DFT results

B2 LaZn(211) surface / r²SCAN (remark: perhaps lowered by a distortion) / surface energy: 0.91 J/m²
RbIn$_3$Ta$_3$WO$_{12}$ [R$\bar{3}$m, rhombohedral] / r²SCAN / heat of formation: -2.39 eV/atom
ordered NaSe$_{0.5}$S$_{0.5}$(11$\bar{2}$0) surface [P$\bar{6}$m2, hexagonal] / r2SCAN+rVV10 / surface energy: 0.50 J/m²
CaCu5 [P6/mmm], (10-10) surface, slab: large / r²SCAN / H$_2$O adsorption energy using the regularized-restored SCAN (r²SCAN) functional: -0.86 eV / NH$_3$ adsorption energy using the regularized-restored SCAN (r²SCAN) functional: -0.77 eV / adsorption energy of H$_2$O relative to that of NH$_3$ at the r²SCAN level: -0.090 eV
KHf$_3$N$_4$ [R$\bar{3}$m, rhombohedral] / r2SCAN+rVV10 / density: 9.95 g/cm3 / E$_{compound}$ − E$_{competing}$ phases: 14 meV/atom / energy of cohesion: 6.77 eV/atom / density of states at the Fermi energy: 0.09 per eV per atom
MnF2 [Pca21], ion: F, by: vacancy, directions: 1 / r2SCAN+U (on a learned potential's structures, which DFT didn't relax again where its forces were small, with any size correction from that potential's own relaxations) (remark: here with no correction for the supercell's size) / migration energy for vacancy-mediated F diffusion along the most favorable pathway: 0.23 eV
Ba$_8$V$_7$O$_{22}$ [C2/m, monoclinic] / r2SCAN+U / density: 5.42 g/cm3 / E$_{compound}$ − E$_{competing}$ phases: 0 meV/atom
Ag$_{15}$Pd$_2$Ir$_{15}$S$_{32}$ [P2, monoclinic] / r2SCANh / heat of formation: -0.44 eV/atom